When the point defect Re_Mo in orthorhombic WMoS4 (Amm2, #38) (in the growth that favours it most) is calculated with r²SCAN+rVV10 with HSE06 band edges, the E_f(q = +1, EF = E_VBM) is -0.06 eV, the E_f(q = 0, EF = E_VBM) is 1.11 eV and the E_f(q = -1, EF = E_VBM) is 2.68 eV.

When a vacancy of Si next to interstitial F in diamond cubic Si (Fd-3m) is calculated with HSE, the binding energy (positive means attraction) for V_Si^{0} + F_i^{1+} → (V_Si–F_i)^{1+} is 2.22 eV, the binding energy (positive means attraction) for V_Si^{1-} + F_i^{1+} → (V_Si–F_i)^{0} is 2.56 eV and the binding energy (positive means attraction) for V_Si^{0} + F_i^{1-} → (V_Si–F_i)^{1-} is 2.52 eV.

We ran r²SCAN with HSE06 band edges on interstitial Ta in α-Si3N4 (P31c) (remark: further charges may be stable) and found that its charge-state transition level (4+/3+) referenced to the VBM is 0.01 eV, its charge-state transition level (4+/3+) under the CBM is 6.13 eV, its charge-state transition level (3+/2+) referenced to the VBM is 2.16 eV, its charge-state transition level (3+/2+) under the CBM is 3.97 eV, its charge-state transition level (2+/1+) referenced to the VBM is 2.77 eV and its charge-state transition level (2+/1+) under the CBM is 3.37 eV.

When the point defect Li_i in monoclinic V2O5 (C2/m, #12) (in equilibrium with the phases into which the crystal would decompose) is calculated with r²SCAN+rVV10 with HSE06 band edges (remark: further charges may be stable), the E_f(q = +1, EF = E_VBM) is -1.89 eV and the E_f(q = 0, EF = E_VBM) is 0.78 eV.

When S on Cd's site in CdZn2S3 (Cc) is calculated with HSE, the charge-state transition level (1-/2-) referenced to the VBM is 2.07 eV and the charge-state transition level (1-/2-) under the CBM is 0.75 eV.

We ran r²SCAN on the point defect V_H^{0} in orthorhombic KH2PO4 (Fdd2, #43) (H-rich) and found that its unrelaxed defect formation energy is 3.12 eV and its change in net magnetisation is 1 μB.

We ran r²SCAN on a single aluminum impurity atom in cubic HfTi7N8 (Fm-3m, #225) (remark: it replaces Hf; with a chemical potential of -2.08 eV for the replaced atom) and found that its heat of solution ΔH_sol from the pure element is -0.72 eV.

We ran r²SCAN with HSE06 band edges on the point defect Li_i in monoclinic Zn3O(SO4)2 (P2_1/m, #11) (remark: further charges may be stable) and found that its photoluminescence linewidth at room temperature for recombination of a valence-band hole with the defect in charge state 0 is 0.93 eV.